Calculated properties

Calculations on I-42d CuGaS2(110) with a Fm-3m SrO(100) overlayer with r²SCAN+rVV10 yield a work of separation of 0.800 J/m², a shortest distance across of 1.90 Å and an interface dipole of -3.14 eV.

Calculations on Fm-3m RbBr(100) with a P-4m2 Si3Ge(110) [diamond structure (100)] overlayer with r²SCAN+rVV10 yield a work of separation of 0.283 J/m², a shortest distance across of 2.60 Å and an interface dipole of 1.14 eV.

Calculations on P4/nmm CaHI(001) with a Fd-3m CoCr2O4(100) overlayer with r²SCAN+rVV10 yield a work of separation of 0.420 J/m², a shortest distance across of 2.68 Å and an interface dipole of 0.494 eV.

With r²SCAN+rVV10, we obtain for Pm-3m TmMg(100) on R-3m Sb(0001) a work of separation of 2.43 J/m², a shortest distance across of 2.88 Å and a contact potential of -1.12 eV.

Calculations on P63/mmc Sr(0001) on P-3m1 Li2CeN2(0001) with r²SCAN+rVV10 (remark: this method failed a lab check: work of separation) yield a work of separation of 0.327 J/m².

Calculations on Fm-3m TiC(100) with a Fddd TiGe2(111) overlayer with r²SCAN+rVV10 yield a work of separation of 1.77 J/m², a shortest distance across of 1.94 Å and a contact potential of -0.156 eV.

Calculations on P3121 Se(10-10) with a P-3m1 BaMg2As2(10-11) overlayer, lattice match 2 with r²SCAN+rVV10 yield a work of separation of 0.463 J/m², a shortest distance across of 2.41 Å and an interface dipole of -0.986 eV.

With r²SCAN+rVV10, we obtain for Fm-3m BaTe(100) with a P-3m1 La2O2S(0001) overlayer a work of separation of 0.603 J/m², a shortest distance across of 2.56 Å and an interface dipole of -0.561 eV.